DFT results

| crystal | system | method | remark | change in specific resistance relative to the clean grain boundary [fΩ m²] | resistance-area product [fΩ m²] | average probability of electron reflection [%] | Landauer conductance per unit area [×10¹⁵ S/m²] |
|---|---|---|---|---|---|---|---|
| Ta-decorated Σ9 (221)[1-10] symmetric tilt grain boundary in fcc Ir | occupying Ir lattice sites, 1.13 solutes per nm² | PBEsol + spin-orbit coupling + Landauer transport | the same calculation in r2SCAN missed its lab check on pure metals' clean boundaries; may not be converged | 0.062 | 0.734 | 57.9 | 0.7889 |
| Mn at the Σ9 (221)[1-10] symmetric tilt grain boundary in fcc Rh | substituting for Rh, 1.15 solute atoms per nm² | r2SCAN + Landauer transport | this method missed its lab check on pure metals' clean boundaries; what a magnetic solute adds depends strongly on the functional; may not be converged | 0.042 | 0.446 | 50.1 | 1.124 |
| ruthenium substituted for nickel at the (011) twin boundary in MnP-structured NiSi | solute coverage 1.51 atoms/nm² | PBEsol + Landauer transport | the same calculation in r2SCAN missed its lab check on pure metals' clean boundaries; may not be converged | 0.17 | 1.95 | 52.7 | 0.2700 |
| Ta_Al substitution at the Σ5 (310)[001] STGB in Cu3Au-type Al3Sc | solute coverage 0.95 atoms/nm² | r2SCAN + Landauer transport | this method missed its lab check on pure metals' clean boundaries; may not be converged | 0.12 | 1.91 | 52.6 | 0.2745 |
| bcc Mo Σ7(321)[-111] symmetric tilt GB with Mg solute | occupying Mo lattice sites, 2.69 solutes per nm² | LAK + Landauer transport | the same calculation in r2SCAN missed its lab check on pure metals' clean boundaries; may not be converged | 0.224 | 1.03 | 54.0 | 0.5269 |
| Si segregated to the Σ11 (332)[1-10] symmetric tilt GB in face-centred cubic Cu | occupying Cu lattice sites, 3.34 solutes per nm² | r2SCAN + Landauer transport | this method missed its lab check on pure metals' clean boundaries; may not be converged | 0.091 | 0.273 | 23.5 | 0.8588 |
| Mo substituting for Ti at the (113) twin boundary in C54 TiSi2 | 1.4 solute atoms per nm², with a the shortest axis and c the longest | PBEsol + Landauer transport | the same calculation in r2SCAN missed its lab check on pure metals' clean boundaries; the solute hardly binds there; the solute's site lies off the boundary plane; may not be converged | 0.26 | 1.92 | 53.5 | 0.2790 |
| C at the Σ3 (112)[1-10] symmetric tilt grain boundary (coherent twin) in bcc W | interstitial, 8.13 solute atoms per nm² | LAK + Landauer transport | the same calculation in r2SCAN missed its lab check on pure metals' clean boundaries; may not be converged | 0.55 | 1.65 | 54.7 | 0.3312 |